Calculated properties

We ran DFT (r2SCAN) on NiO6Sr2W (#87) (start: r²SCAN) and found that its band gap of the r2SCAN run from which G0W0 starts is 2.75 eV.